Computed values

formula & symmetry & system & theory & result \\
\hline
HfTiVN4 & Cmc21, No. 36 & - & WC & DOS within ~0.4 eV of E_F 0.309 states/eV per atom \\
B1-molybdenum mononitride & - & - & optB86b-vdW & DOS within ~0.4 eV of E_F 0.849 states/eV per atom \\
PdNbSe & P213, No. 198 & at the lattice parameters of PdSbSe & rSCAN & DOS within ~0.4 eV of E_F 1.065 states/eV per atom \\
Ti6Co4Si3Ge3 & Amm2, No. 38 & - & r2SCAN & DOS within ~0.4 eV of E_F 0.754 states/eV per atom \\
TaNb3W2Mo6 & Immm & at 9 GPa & PBEsol & DOS within ~0.4 eV of E_F 0.492 states/eV per atom \\
Sn3Cu2AgS8 & R-3m, No. 166 & at the lattice parameters of Ti3Cu2AgS8 & r2SCAN & DOS within ~0.4 eV of E_F 0.279 states/eV per atom \\
Cu8Sn3 & C2/m & on the lattice of Ag8Sn3 & MS0 & DOS within ~0.4 eV of E_F 0.313 states/eV per atom \\
TiCu3Al8 & C222, No. 21 & - & revTPSS & DOS within ~0.4 eV of E_F 0.405 states/eV per atom \\
Mo4Ru2NiAl9 & P4mm, No. 99 & at the lattice parameters of Ti4Ru2NiAl9 & BEEF-vdW & DOS within ~0.4 eV of E_F 0.918 states/eV per atom \\
MgTaPtAu & I-4m2 & - & LAK & DOS within ~0.4 eV of E_F 0.539 states/eV per atom \\
ordered Hf0.5Ti0.5Cr2 & Pmma, No. 51 & -4.5% [100] uniaxial strain, lateral dimensions fixed & PBEsol & DOS within ~0.4 eV of E_F 0.681 states/eV per atom; total energy per atom referenced to zero strain 28.04 meV atom⁻¹; uniaxial tensile stress (negative in compression) -15.13 GPa \\
NbSn2PtS8 & P2/m, No. 10 & - & vdW-DF2 & DOS within ~0.4 eV of E_F 0.294 states/eV per atom \\